DFT results

At the r2SCAN level, Nd$_{3}$TaO$_{7}$ [C222$_{1}$] (remark: signs depend on the cell's orientation) shows a d$_{14}$ (SHG) of -0.16 pm/V. At the r2SCAN level, Ca$_{2}$PtRhO$_{6}$ [C2/m] (evaluated at temperature T = 300 K) shows a v$_{median}$ of heat carriers along the axis of largest κ of 2.8 km s⁻¹ and a median τ of heat-carrying phonons along the κ$_{max}$ direction of 9.3 ps.